| Crystal | System | Functional | Remark | Result |
|---|---|---|---|---|
| low-cristobalite SiO2(101) carrying 4.9 single (Q³) SiOH groups per 100 Å² | reaction O-H* + SiHCl3 → O-SiCl3* + H2 (first ligand exchange), simulation cell of area 1.63 nm² | HSE06-D3(BJ)//r2SCAN+rVV10 | - | lowest unoccupied level of the slab (after the step, with any gaseous product gone, relative to vacuum) -1.40 eV |
| non-crystalline In-Ga oxide of metal composition In:Ga = 1:1 | O atom (neighbours Ga at 1.84 Å (which has 4 O), Ga at 1.92 Å (4 O), In at 2.09 Å (5 O); 2.4 Å from the defect) at an O vacancy (charge +2; the missing O was bonded to 2 In and 1 Ga; nearest metals In at 2.2 Å, In at 2.2 Å, Ga at 2.3 Å, Ga at 3.5 Å and Ga at 3.5 Å), 1 eV line broadening, absolute energy scale set by the measured peak of ZnO | r2SCAN with a full core hole | such values missed their lab check; a learned potential made the glass | onset of the O K-edge absorption (where the cross-section reaches 0.25 Mb) 532.32 eV; centroid of the O K-edge absorption (over 528 to 548 eV) 538.47 eV; peak energy of the O K-edge absorption (1st of 3 peaks) 534.9 eV; peak energy of the O K-edge absorption (2nd of 3 peaks) 536.8 eV; peak energy of the O K-edge absorption (3rd of 3 peaks) 538.5 eV |
| reaction of adsorbed cyclo[C(CHCH2)CHCHCHCH] with adsorbed O to adsorbed cyclo[C(CHCH)CHCHCHCH] and OH on Ni(111) | - | harmonic transition-state theory on optB88-vdW//rev-vdW-DF2 | the same calculation in rev-vdW-DF2 missed its lab check on barriers | log10 of the forward rate constant in s⁻¹ (200 °C, per site at unit coverages) 0.8; log10 of the forward rate constant in s⁻¹ (300 °C, per site at unit coverages) 2.9; log10 of the forward rate constant in s⁻¹ (400 °C, per site at unit coverages) 4.5; log10 of the backward rate constant in s⁻¹ (300 °C, per site at unit coverages) 4.8 |
| (2,4-dimethylpentadienyl)(ethylcyclopentadienyl)ruthenium adsorbed on amorphous Al2O3 with 7.2 OH per nm² | coverage 0.90 × 10¹⁴ cm⁻², molecular state | r2SCAN+rVV10 | one small patch, and a learned potential made the glass; the surface is metastable, as it has a lower form | deformation energy of the surface 0.05 eV; deformation energy of the adsorbate 0.05 eV; interaction energy of the deformed adsorbate and surface -1.37 eV; nonlocal dispersion term of the adsorption energy -0.66 eV |
| initially bare amorphous InGaZnO4, after replacing 7.7 O per nm² by 2 F each | removal of one surface atom as InF3(g), 1.16 nm² cell | rev-vdW-DF2//r2SCAN+rVV10 | not checked against measurements; a rebuilt layer, which a real surface needn't reach; an upper bound; one patch of a glass that a learned potential made | removal energy (at the easiest site found, with any ligands taken from the surface) 4.56 eV |
| first-order saddle point along the gas-phase silylation pathway from SiCl4 + Si2H6 to SiH3SiCl3 + SiH3Cl | on the S = 0 spin surface | ωB97X-D3(BJ) | - | Si-Cl distance (forming bond) 2.46 Å; Si-Cl Mayer bond order (forming bond) 0.48 |
| aqueous cleavage of the In-O bond of In(OH)2(H2O)-OSi(OH)3 (a cluster model of a silicate of In) by water | hydrolyzed in pure water, 3 more waters included explicitly | B3LYP-D4/C-PCM | this method missed its lab check; the metal has fewer neighbors than in many solids, so may react far more easily than its film; the metal may hold too few waters; ωB97M-V's barriers on metals are below measured ones; forms with a further bridge, which can be much lower, were left out | Gibbs energy rise at 25 °C (between the two points that set ωB97M-V's barrier) 35.8 kJ/mol |
| single gas-phase pair of neutral Mn atoms | lowest electronic state found, relative to the separated-atom limit | scalar-relativistic PBE0 | not checked against measurements | interaction energy (0.2 Å apart) 11452.0 eV; interaction energy (0.25 Å apart) 6949.9 eV; interaction energy (0.3 Å apart) 4446.5 eV; interaction energy (0.35 Å apart) 3000.2 eV; interaction energy (0.4 Å apart) 2120.7 eV; interaction energy (0.45 Å apart) 1536.5 eV |